At the rev-vdW-DF2 level, NH2_ad on the molybdenum (110) facet already bearing Cp ligands at a surface density of 2.3 nm⁻² (surface cell area 1.75 nm²) shows a net Bader charge on the adsorbate of -0.53 e, a work function change on adsorption of -0.02 eV and a highest harmonic wavenumber of the adsorbate of 3422 cm-1. According to HSE06 on r2SCAN geometries, an O atom (neighbours Ga at 1.89 Å (which has 5 O), In at 2.07 Å (5 O), In at 2.19 Å (5 O); 2.36 Å from the defect) at an O vacancy (charge +1; the missing O was bonded to 1 In and 2 Ga; nearest metals Ga at 1.8 Å, Ga at 1.9 Å, In at 2.0 Å, Ga at 3.0 Å and Ga at 3.3 Å) in amorphous oxide of In and Ga in the atomic ratio 1:2 (remark: not checked against measurements; a learned potential made the glass; this form is never the stable one in HSE06) has an isotropic ¹⁷O hyperfine coupling of -89.0 MHz, a principal ¹⁷O hyperfine value (smallest in size) of -76.0 MHz, a principal ¹⁷O hyperfine value (middle in size) of -78.0 MHz and a principal ¹⁷O hyperfine value (largest in size) of -113 MHz. At the ωB97X-D3(BJ) level, gaseous BeF2 (name: beryllium difluoride) shows a harmonic wavenumber (mode 1 of 4 in ascending order) of 351 cm-1, a harmonic wavenumber (mode 2 of 4 in ascending order) of 359 cm-1, a harmonic wavenumber (mode 3 of 4 in ascending order) of 717 cm-1 and a harmonic wavenumber (mode 4 of 4 in ascending order) of 1555 cm-1. According to CCSD(T)//PBE0-D3(BJ), the gas-phase reaction ZnHEt → ZnH2 + C2H4 (remark: not checked against measurements) has a reaction enthalpy at 298 K of 109.1 kJ/mol.